First-principles data

Within DFT-r2SCAN, Mg6AuGa5 (Cmmm) is found to have a ⟨q_Bader⟩(Mg) of 1.57 e, a ⟨q_Bader⟩(Au) of -2.23 e and a ⟨q_Bader⟩(Ga) of -1.43 e.
KGaPo2 (I4/mcm) was studied in r²SCAN+rVV10, where its ⟨q_Bader⟩(K) equals 0.78 e, its ⟨q_Bader⟩(Ga) equals 0.53 e and its ⟨q_Bader⟩(Po) equals -0.65 e.
Sc5HfAl4 (P4/mmm) was studied in DFT-r2SCAN, where its ⟨q_Bader⟩(Sc) equals 1.27 e, its ⟨q_Bader⟩(Hf) equals -0.98 e and its ⟨q_Bader⟩(Al) equals -1.34 e.
Within r²SCAN+rVV10, Ba5Bi3Cl (I4/mcm) is found to have a ⟨q_Bader⟩(Ba) of 1.28 e, a ⟨q_Bader⟩(Bi) of -1.83 e and a ⟨q_Bader⟩(Cl) of -0.88 e.
Sr5MnS6 (C2/m) was studied in r²SCAN+rVV10, where its ⟨q_Bader⟩(Sr) equals 1.51 e, its ⟨q_Bader⟩(Mn) equals 1.30 e and its ⟨q_Bader⟩(S) equals -1.48 e.
Within r²SCAN+rVV10, Ga2SbTe4Cl7 (P2_1/c) is found to have a ⟨q_Bader⟩(Ga) of 1.64 e, a ⟨q_Bader⟩(Sb) of 0.64 e, a ⟨q_Bader⟩(Te) of 0.06 e and a ⟨q_Bader⟩(Cl) of -0.60 e.
AgV2S4 (P3m1) was studied in r²SCAN+rVV10, where its ⟨q_Bader⟩(Ag) equals 0.39 e, its ⟨q_Bader⟩(V) equals 1.47 e and its ⟨q_Bader⟩(S) equals -0.83 e.
Within DFT-r2SCAN, La8IrAl2 (C2/m) is found to have a ⟨q_Bader⟩(La) of 0.72 e, a ⟨q_Bader⟩(Ir) of -2.39 e and a ⟨q_Bader⟩(Al) of -1.67 e.
Within DFT-r2SCAN, La3PdGe2 (Pnma) is found to have a ⟨q_Bader⟩(La) of 1.36 e, a ⟨q_Bader⟩(Pd) of -1.05 e and a ⟨q_Bader⟩(Ge) of -1.51 e.
C9H10N4O2S (P-1) was studied in r²SCAN+rVV10, where its ⟨q_Bader⟩(C) equals 0.18 e, its ⟨q_Bader⟩(H) equals 0.20 e, its ⟨q_Bader⟩(O) equals -0.52 e, its ⟨q_Bader⟩(N) equals -0.65 e and its ⟨q_Bader⟩(S) equals -0.05 e.
AgSnAsSe3 (P2_1/m) was studied in r²SCAN+rVV10, where its ⟨q_Bader⟩(Ag) equals 0.26 e, its ⟨q_Bader⟩(Sn) equals 0.92 e, its ⟨q_Bader⟩(As) equals 0.58 e and its ⟨q_Bader⟩(Se) equals -0.59 e.
La5Ni4 (C2/m) was studied in DFT-r2SCAN, where its ⟨q_Bader⟩(La) equals 0.98 e and its ⟨q_Bader⟩(Ni) equals -1.22 e.
rutile titanium dioxide (P4_2/mnm) was studied in DFT-r2SCAN, where its ⟨q_Bader⟩(Ti) equals 2.38 e and its ⟨q_Bader⟩(O) equals -1.19 e.
MgMnV4O12 (C2) was studied in r²SCAN+U, where its ⟨q_Bader⟩(Mg) equals 1.78 e, its ⟨q_Bader⟩(Mn) equals 1.67 e, its ⟨q_Bader⟩(V) equals 2.28 e and its ⟨q_Bader⟩(O) equals -1.05 e.
Within DFT-r2SCAN, Mg2PdIn (P4/mmm) is found to have a ⟨q_Bader⟩(Mg) of 1.55 e, a ⟨q_Bader⟩(Pd) of -2.03 e and a ⟨q_Bader⟩(In) of -1.06 e.
Within r²SCAN+U+rVV10, Cs3ZnMn2Cl9 (R3m) is found to have a ⟨q_Bader⟩(Cs) of 0.88 e, a ⟨q_Bader⟩(Zn) of 1.23 e, a ⟨q_Bader⟩(Mn) of 1.44 e and a ⟨q_Bader⟩(Cl) of -0.75 e.
Within DFT-r2SCAN, Na3Ag5F8 (R-3m) is found to have a ⟨q_Bader⟩(Na) of 0.90 e, a ⟨q_Bader⟩(Ag) of 0.73 e and a ⟨q_Bader⟩(F) of -0.79 e.
Ra5SrSe6 (C2/m) was studied in r²SCAN+rVV10, where its ⟨q_Bader⟩(Ra) equals 1.47 e, its ⟨q_Bader⟩(Sr) equals 1.54 e and its ⟨q_Bader⟩(Se) equals -1.48 e.
Within DFT-r2SCAN, Ba3P14 (P2_1/c) is found to have a ⟨q_Bader⟩(Ba) of 1.47 e and a ⟨q_Bader⟩(P) of -0.32 e.
PbVWO6 (C2) was studied in r²SCAN+U, where its ⟨q_Bader⟩(Pb) equals 1.58 e, its ⟨q_Bader⟩(V) equals 2.22 e, its ⟨q_Bader⟩(W) equals 3.19 e and its ⟨q_Bader⟩(O) equals -1.16 e.
Tl2SrCuCl5 (Cmc2_1) was studied in r²SCAN+rVV10, where its ⟨q_Bader⟩(Tl) equals 0.75 e, its ⟨q_Bader⟩(Sr) equals 1.61 e, its ⟨q_Bader⟩(Cu) equals 0.62 e and its ⟨q_Bader⟩(Cl) equals -0.74 e.
Sr3Mn2IrO9 (P-3m1) was studied in r²SCAN+U, where its ⟨q_Bader⟩(Sr) equals 1.64 e, its ⟨q_Bader⟩(Mn) equals 1.86 e, its ⟨q_Bader⟩(Ir) equals 2.18 e and its ⟨q_Bader⟩(O) equals -1.20 e.
TlSrTiBr6 (Cc) was studied in r²SCAN+U+rVV10, where its ⟨q_Bader⟩(Tl) equals 0.72 e, its ⟨q_Bader⟩(Sr) equals 1.62 e, its ⟨q_Bader⟩(Ti) equals 1.80 e and its ⟨q_Bader⟩(Br) equals -0.69 e.
Within DFT-r2SCAN, Ta3V3Ir2 (Pmm2) is found to have a ⟨q_Bader⟩(Ta) of 0.77 e, a ⟨q_Bader⟩(V) of 0.81 e and a ⟨q_Bader⟩(Ir) of -2.37 e.